According to transition-state theory on r2SCAN+rVV10, the reaction C2H5O* + H2O → EtOH + OH* at a full inhibitor layer of ethanol (bound by EtOH → C2H5O* + ½ H2; 6.7 per nm²) on bare W(110) slab (A = 1.48 nm², P = 10 Pa) (remark: this method missed its lab check on layers' densities and losses; includes a rearrangement of the surface; the loss may only thin the layer) has a log10 of the net turnover frequency in s⁻¹ at 150 °C, neglecting competing reactions of 4.8, a log10 of the net turnover frequency in s⁻¹ at 250 °C, neglecting competing reactions of 4.6, a log10 of the net turnover frequency in s⁻¹ at 350 °C, neglecting competing reactions of 4.3 and a log10 of the net turnover frequency in s⁻¹ at 450 °C, neglecting competing reactions of 3.9.
According to r2SCAN, S at the coincidence interface of Cu(111) with N-terminated wurtzite AlN(000-1) (substituting on the most compressed Cu site, one solute atom per 0.72 nm², matched at 13:9 surface cells, rotated by 13.9°, AlN strained by -2.2% and -2.2%) (remark: not checked against measurements; an idealized interface, with no sites tried inside the AlN) has a solute binding energy relative to a substitutional site in bulk Cu, negative if bound of -0.41 eV.
According to HSE06 on r2SCAN geometries, a Zn atom (bonded to 4 O; 3.40 Å from the defect) at interstitial H (charge -1; as a hydroxyl; nearest metals Ga at 2.5 Å, Ga at 2.5 Å, Zn at 2.9 Å, Ga at 3.0 Å and Ga at 3.2 Å) in amorphous Ga-Zn-O with Ga:Zn = 2:1 (remark: such values missed their lab check; a learned potential made the glass; metals trap two of the electrons, and in HSE06 such forms are almost never as stable as charge +1; includes a lasting rearrangement of the glass) has a C_Q(⁶⁷Zn) of 26.7 MHz.
According to PBEsol on rescaled r2SCAN geometries, a free-standing 0.62 nm thick (111) film of NiSi2 (space group Fm-3m) (6 atomic layers, both faces Si-terminated and cut 0.78 Å above the next Ni layer, with 8 F atoms/nm² adsorbed in an ordered layer on the top face, 300 K, current along [10-1]) (remark: not checked against measurements) has a ballistic Landauer conductance per unit width at μ − EF = -0.2 eV of 7.42 G₀/nm, a ballistic Landauer conductance per unit width at μ − EF = -0.1 eV of 6.93 G₀/nm, a ballistic Landauer conductance per unit width at μ − EF = +0.1 eV of 3.97 G₀/nm and a ballistic Landauer conductance per unit width at μ − EF = +0.2 eV of 3.46 G₀/nm.
According to CCSD(T)//ωB97X-D3(BJ), the gas-phase dissociative ionization e⁻ + HfHF3 → HfF3⁺ + H + 2 e⁻ (remark: not checked against measurements) has a thermodynamic threshold (T = 0 K) of 11.44 eV.
According to scalar-relativistic LDA, an isolated neutral Ga–Pd atom pair (head-on approach along the lowest potential curve found, at the stated c.m. energy) (remark: not checked against measurements) has a closest-approach distance at 1000 eV of 0.620 Å and a closest-approach distance at 3000 eV of 0.4492 Å.
According to RPBE//rev-vdW-DF2, hydrogen transfer from adsorbed Ta(NH)I2 to the N-terminated ε-TaN(10-11) surface to form adsorbed TaNI2 has a forward activation barrier from the adsorbed reactant of 1.05 eV.
At the rev-vdW-DF2//r2SCAN+rVV10 level, the etch step *RhF3 + *F → RhF4(g) (the Rh is an adatom, and takes F from the terrace) on (111) surface of rhodium carrying 9.1 F per nm² on the terrace (periodic surface cell, 0.99 nm² in area) (remark: not checked against measurements; its electronic state is in doubt; r2SCAN+rVV10's magnetism here may be an artefact; the open-shell product is less sure) shows a reaction energy to the separated products of 1.76 eV, an E_des of the gaseous product of 2.41 eV and a desorption energy of the gaseous product from its lowest adsorbed form found of 2.42 eV.
According to HSE06, a La atom occupying a Hf lattice site paired with the H interstitial in monoclinic hafnium oxide (total spin moment of 1 μB in the +1 charge state and 0 μB in the 0 charge state, with a metastable structure in the 0 charge state) has a mass-weighted displacement ΔQ between charge states +1 and 0 of 3.57 amu^½ Å and a maximum ionic displacement between the +1 and 0 charge states of 0.21 Å.
According to r2SCAN, a single F-for-O substitution in an amorphous oxide with cation composition In:Ga:Zn = 2:3:1 (charge -1, as a fluoride ion, with two electrons trapped near it, with F bonded to Ga at 2.09 Å, In at 2.14 Å) (remark: a learned potential made the glass) has a highest harmonic wavenumber of the defect with the host atoms frozen of 377 cm-1 and a Bader partial charge on that fluorine of -0.82 e.
At the PBEsol ΔSCF on r2SCAN+rVV10 geometries level, a surface N atom (bonded to 3 Ga, and to Mo of the adsorbate; 0.1 Å above the adsorbate-free surface's top heavy atom; one of 2 alike) beside the adsorbed product of the step MoO2Cl2 → MoO2Cl* + Cl* on clean GaN(10-10) (coverage = 1.01/nm2) (remark: its lab check passed, but had no case like this; the product may have lower forms) shows a N 1s core ionization energy (relative to the vacuum level of the surface with no adsorbate, calibrated using one experimental peak) of 402.27 eV and a N 1s BE shift from the substrate signal of 0.19 eV.
According to r2SCAN+rVV10, hydroxylated bixbyite In2O3(111) [3.4 bridging OH nm⁻², 2.3 OH nm⁻² → Br] (periodic surface cell, 1.78 nm² in area) has a vacuum-level shift ΔE_vac from the unmodified surface, with the slab-interior potential as reference of 1.27 eV.
According to HSE06 on r2SCAN geometries, an O atom (bonded to 2 In and 1 Ga; 3.41 Å from the defect) at interstitial H (charge -1; as a hydroxyl; nearest metals Ga at 2.3 Å, In at 2.5 Å, In at 2.8 Å, In at 3.1 Å and In at 3.4 Å) in amorphous In-Ga oxide (In:Ga = 1:1) (remark: such values missed their lab check; a learned potential made the glass; metals trap two of the electrons, and in HSE06 such forms are almost never as stable as charge +1; includes a lasting rearrangement of the glass) has a ¹⁷O quadrupolar coupling constant C_Q of 4.85 MHz.
At the r2SCAN + a Boltzmann size-effect model level, L12 NbRu3 (space group Pm-3m) ((110)-oriented single crystal, current in the (110) plane at 90° to [001], completely diffuse boundary scattering at the surfaces) (remark: not checked against measurements; its bulk resistivity comes from a calculation that missed its lab check) shows a film resistivity ρ at t = 5 nm, T = 295 K of 17.5 μΩ-cm, a film resistivity ρ at t = 10 nm, T = 295 K of 15.2 μΩ-cm and a film resistivity ρ at t = 20 nm, T = 295 K of 14.0 μΩ-cm.
At the PBE0-D3(BJ) level, gaseous InF3(NCMe) (NCMe: acetonitrile) shows a permanent dipole moment of 9.73 D, a HOMO eigenvalue of -9.81 eV, a theoretical E_gap (HOMO-LUMO) of 8.37 eV, a zero-point vibrational energy of 136.3 kJ mol⁻¹, a standard molar entropy at 298 K of 426 J/(mol K) and a harmonic frequency of the mode with the highest IR intensity of 603 cm-1.
According to ωB97M-V/C-PCM//B3LYP-D4, H3PO4-mediated Si–O bond hydrolysis in Si(OH)F2–OSi(OH)3 (SiO2 cluster model) in water (explicit solvation by 3 further H2O, 1 mol dm⁻³ etchant, by an associative mechanism) (remark: this method missed its lab check) has a Gibbs free energy barrier at 25 °C (largest rise from the reactants or any preceding minimum) of 67.3 kJ mol⁻¹ and a decadic logarithm of the Eyring–Polanyi rate per bond in s⁻¹ at 25 °C with etchant at 1 mol dm⁻³ of 1.0.